When Pd substituting for Ni in Ni3In (P63/mmc) (1 in 18) is calculated with PBEsol (remark: doubtful), the net spin magnetisation per cell is 2.863 μ_B.

We ran r2SCAN+rVV10 on Te on the S site (TeS) in tavorite LiFeSO4F (P-1) (site fraction 1/4) (remark: doubtful: the moment doesn't fit the electron count, so bands are partly filled on this k-mesh) and found that its net spin magnetisation per cell is 0.927 μ_B and its largest on-site spin moment is 3.788 μ_B.

When Sb on the Si site (SbSi) in BeAg2SiS4 (I-4) (site fraction 1/5) is calculated with optB86b-vdW, the net spin magnetisation per cell is 0.967 μ_B and the largest on-site spin moment is 0.114 μ_B.

We ran TM on the neutral Al vacancy (VAl) (site 2 of 2) in Ga4Al2PAs5 (R3) (48 atoms per supercell) (remark: doubtful: the moment doesn't fit the electron count, so bands are partly filled on this k-mesh) and found that its net spin magnetisation per cell is 1.251 μ_B and its largest on-site spin moment is 0.144 μ_B.